{"formula": "Sr4Sb2N", "sg": "I4/mmm, tetragonal", "xc": "r2SCAN meta-GGA", "formation energy [eV atom⁻¹]": -1.10}